monoclinic AgPaSe3 (C2/m) by HSE06 -> theoretical minimum vertical gap between the valence and conduction bands 1.78 eV, theoretical fundamental gap including spin–orbit effects 1.64 eV, theoretical E_g^dir (with SOC) 1.64 eV
orthorhombic Cs2RbCrOF5 (Fmm2) by HSE06 -> theoretical minimum vertical gap between the valence and conduction bands 2.65 eV
Sr4RhTaO8 (Cmmm) by HSE06 -> theoretical minimum vertical gap between the valence and conduction bands 3.52 eV, theoretical fundamental gap including spin–orbit effects 3.51 eV, theoretical E_g^dir (with SOC) 3.51 eV
monoclinic Li3Ni(AsO4)(CO3) (P21/m) by HSE06 -> theoretical minimum vertical gap between the valence and conduction bands 5.55 eV
C20H30F6FeP (C2/m) by HSE06 -> theoretical minimum vertical gap between the valence and conduction bands 3.35 eV
rhombohedral SrPb3I8 (R-3m) by r2SCAN+rVV10 -> theoretical minimum vertical gap between the valence and conduction bands 2.95 eV, theoretical fundamental gap including spin–orbit effects 2.20 eV
orthorhombic Zr2AtBr5 (Amm2) by HSE06 -> theoretical minimum vertical gap between the valence and conduction bands 1.03 eV, theoretical fundamental gap including spin–orbit effects 0.79 eV, theoretical E_g^dir (with SOC) 1.00 eV
C12H11N3 (P21) by HSE06 -> theoretical minimum vertical gap between the valence and conduction bands 3.27 eV, theoretical fundamental gap including spin–orbit effects 3.25 eV